Computed values

Task: estimate the r²SCAN result for orthorhombic Be₂ZnF₆ [C222, No. 21] (biaxially strained by +1.6% in the (001) plane).
Answer: mean electron mass 0.77 electron masses

Q: What does GGA-PBEsol give for RbPb2I5 [I4/mcm] (at 4 GPa)?
A: The mean electron mass is 0.34 electron masses.

Q: What does GLLB-SC give for tetragonal MgGeO₂ [P4mm, No. 99] (at 1.5 GPa)?
A: The mean electron mass is 0.51 electron masses.

Q: What does PBE+D4 give for orthorhombic Mg₅Hg₂SeTe₆ [Imm2, No. 44]?
A: The mean electron mass is 0.13 electron masses.

Q: What does GGA-PBEsol give for Ba2ZrPbO6 [Fm-3m]?
A: The mean electron mass is 0.37 electron masses.

Task: estimate the GGA-PBE result for monoclinic ScBN₂ [Cm, No. 8].
Answer: mean electron mass 0.85 electron masses

Task: estimate the r²SCAN result for rhombohedral SrSc₂SnO₆ [R32, No. 155].
Answer: mean electron mass 0.45 electron masses

Task: estimate the GLLB-SC result for monoclinic Y₂TaNbO₈ [P2, No. 3].
Answer: mean electron mass 5.00 electron masses

In the lab, SiC (F-43m) shows an electron mass of 0.31 m_e (zincblende).
Task: estimate the GGA-PBE result for β-silicon carbide.
Answer: mean electron mass 0.30 electron masses

Task: estimate the GGA-PBE result for rhombohedral Li₂TaAsO₆ [R3, No. 146] (biaxially strained by +1.2% in the (0001) plane).
Answer: mean electron mass 0.69 electron masses

Task: estimate the GGA-PBEsol result for T1-phase NaNbO3 [Cmcm] (-4.5% biaxial strain in the (001) plane, other dimensions held).
Answer: mean electron mass 0.44 electron masses

Q: What does GGA-PBEsol give for trigonal Pb₂Hg₂S₃Se [P3m1, No. 156] (remark: doubtful: the gap is so narrow that the bands may be inverted)?
A: The mean electron mass is 0.11 electron masses.

Q: What does LDA give for monoclinic yttrium oxide [P2₁/m, No. 11] (biaxially strained by +1.5% in the (010) plane)?
A: The mean electron mass is 0.97 electron masses.

Q: What does GGA-PBE give for rhombohedral lithium bismuthate [R3̄c, No. 167]?
A: The mean electron mass is 0.53 electron masses.

Q: What does PBE+D3(BJ) give for monoclinic Hf₂TiS₆ [C2/m, No. 12] (biaxially strained by -1% in the (001) plane) (remark: doubtful: the gap is so narrow that the bands may be inverted)?
A: The mean electron mass is 0.55 electron masses.

Q: What does LDA give for rhombohedral Al₂SeS [R3m, No. 160] (at 4.5 GPa)?
A: The mean electron mass is 0.36 electron masses.

Task: estimate the r²SCAN result for Pb6Hg2S3Se5 [Pm].
Answer: mean electron mass 0.20 electron masses

Q: What does r²SCAN give for tetragonal TiSi₃O₈ [P4̄m2, No. 115] (remark: doubtful)?
A: The mean electron mass is 3.68 electron masses.

Q: What does r2SCAN+rVV10 give for rhombohedral InGaSSe [R3m, No. 160] (-1.5% [112̄0] uniaxial strain)?
A: The mean electron mass is 0.16 electron masses.

Task: estimate the PW91 result for triclinic Zn₄HfGeSi₂N₈ [P1, No. 1].
Answer: mean electron mass 0.30 electron masses

Q: What does GGA-PBE give for a 2D sheet of Bi₃SbS₃Te₃ (ε_biax = +2% in plane)?
A: The mean electron mass is 0.11 electron masses.

Q: What does GGA-PBEsol give for trigonal Ga₃P₂As [P3m1, No. 156] (+5.4% shear deformation between [11̄00] and [0001])?
A: The mean electron mass is 0.17 electron masses.

Task: estimate the PBE+U result for cubic KBaTiBiO₆ [F4̄3m, No. 216] (at 12 GPa).
Answer: mean electron mass 0.36 electron masses

Q: What does GGA-PBE give for rhombohedral Ga₂CS [R3m, No. 160] (+1% [0001] uniaxial strain)?
A: The mean electron mass is 0.33 electron masses.

Q: What does GGA-PBE give for Sn3SSe5 [P3m1]?
A: The mean electron mass is 0.27 electron masses.

Q: What does r²SCAN give for monoclinic Sn₃Si₃N₈ [C2, No. 5]?
A: The mean electron mass is 0.27 electron masses.

Task: estimate the GGA-PBEsol result for GaAl4Sb5 [Cm].
Answer: mean electron mass 0.19 electron masses

Task: estimate the GGA-PBEsol result for monoclinic In₂Al₃As₅ [C2, No. 5] (biaxially strained by -0.5% in the (001) plane).
Answer: mean electron mass 0.07 electron masses

Q: What does GGA-PBE give for trigonal CsTlTiF₆ [P3m1, No. 156] (-2% [112̄0] uniaxial strain) (remark: doubtful)?
A: The mean electron mass is 7.21 electron masses.

Q: What does LDA give for trigonal Al₄Se₃S [P3m1, No. 156]?
A: The mean electron mass is 0.47 electron masses.

Q: What does PBE+D2 give for rock-salt LiCl [Fm-3m] (+2.4% biaxial strain in the (110) plane)?
A: The mean electron mass is 0.47 electron masses.

Task: estimate the GGA-PBE result for cubic Cs₃PBr₆ [Fm3̄m, No. 225].
Answer: mean electron mass 0.55 electron masses